First-principles data

Calculations on an In atom (bonded to 5 O at 2.05 to 2.17 Å) in amorphous In-Zn-O with In:Zn = 1:1 (sample 2, generated by quenching, no defect introduced) with r2SCAN meta-GGA (remark: such values missed their lab check, which had only other elements; a learned potential made the glass) yield a quadrupole coupling C_Q of ¹¹⁵In of 176 MHz and a field-gradient asymmetry η of 0.16.

Calculations on an In atom (bonded to 4 O at 2.05 to 2.10 Å) in reduced-density amorphous InGaZnO₄ (ρ = 4.75 g cm⁻³) (sample 8, generated by quenching, no defect introduced) with HSE06 on r2SCAN geometries (remark: such values missed their lab check, which had only other elements; a learned potential made the glass; the sign means little, as η is near 1) yield a quadrupole coupling C_Q of ¹¹⁵In of 138 MHz.

Calculations on an In atom (neighbours O at 2.12, 2.13, 2.27 and 2.34 Å; H at 1.69 Å; nearest metal In at 3.23 Å; 1.69 Å from the defect) at interstitial H (charge -1; as H on metal; nearest metals In at 1.7 Å, Ga at 2.3 Å, In at 3.0 Å, Ga at 3.2 Å and Ga at 3.2 Å) in amorphous In-Ga-O with In:Ga = 3:1 with LAK on r2SCAN geometries (remark: such values missed their lab check, which had only other elements; a learned potential made the glass; the structure isn't a minimum in HSE06; usually not the lowest form at this charge; includes a lasting rearrangement of the glass) yield a quadrupole coupling C_Q of ¹¹⁵In of -526 MHz and a field-gradient asymmetry η of 0.35.

Calculations on an In atom (neighbours O at 2.07, 2.10, 2.15, 2.15 and 2.23 Å; nearest metal Zn at 2.94 Å; 2.32 Å from the defect) at an O vacancy (charge +2; the missing O was bonded to 3 In and 1 Ga; nearest metals In at 2.3 Å, In at 2.3 Å, Ga at 2.5 Å, In at 2.6 Å and In at 3.4 Å) in amorphous In-Ga-Zn oxide (In:Ga:Zn = 5:1:3) with HSE06 on r2SCAN geometries (remark: such values missed their lab check, which had only other elements; a learned potential made the glass) yield a quadrupole coupling C_Q of ¹¹⁵In of 340 MHz and a field-gradient asymmetry η of 0.85.